DFT results

Within LDA on r²SCAN+rVV10 geometries, an orthorhombic (Pca2_1) Hf0.5Zr0.5O2(001) ferroelectric capacitor with O-terminated RuO2(100) electrodes at zero bias (8 cation planes thick, ordered alloy, rutile RuO2 strained to fit the film, abrupt single-domain model, polarization counted from cubic fluorite, with 1/2 O added for each outermost cation at its top interface, polarized away from the top interface) (remark: not checked against measurements; the film became distorted at an interface; the reference film became distorted at an interface; includes any change in the interface's reconstruction) is found to have a relative formation energy ΔE_f (stoichiometric interface as zero, O2 reservoir at 0 K, uncorrected) of 0.20 eV per O added.

a wurtzite Al0.67Sc0.33N(0001) thin-film capacitor with its top and bottom Mo(110) electrodes shorted together (8 cation planes thick, ordered alloy with zigzag chains of the rarer cation, bcc Mo strained to fit the film, single domain, with 1/3 O added for each outermost cation at its top interface, polarized away from the top interface) was studied in RPBE on r²SCAN+rVV10 geometries (remark: not checked against measurements; an interface reacted; includes any change in the interface's reconstruction), where its relative formation energy ΔE_f (stoichiometric interface as zero, O2 reservoir at 0 K, uncorrected) equals -2.70 eV per O added.

Within r²SCAN+rVV10, an orthorhombic (Pca2_1) ZrO2(001) ferroelectric capacitor with Ti-terminated TiN(111) electrodes at zero bias (8 cation planes thick, rock-salt TiN strained to fit the film, abrupt single-domain model, polarization counted from cubic fluorite, with 1/2 O added for each outermost cation at its top interface, polarized toward the top interface) (remark: not checked against measurements; includes any change in the interface's reconstruction) is found to have a relative formation energy ΔE_f (stoichiometric interface as zero, O2 reservoir at 0 K, uncorrected) of -5.81 eV per O added.

FE Hf0.5Zr0.5O2(111) (Pca2_1) between (111)-oriented rhodium plates with no voltage across them (6 cation planes thick, ordered alloy, fcc Rh strained to fit the film, abrupt single-domain model, polarization counted from cubic fluorite, with 1/2 O added for each outermost cation at its top interface, polarized toward the top interface) was studied in PBEsol with a finer k-mesh on r²SCAN+rVV10 geometries (remark: not checked against measurements; includes any change in the interface's reconstruction), where its relative formation energy ΔE_f (stoichiometric interface as zero, O2 reservoir at 0 K, uncorrected) equals -2.31 eV per O added.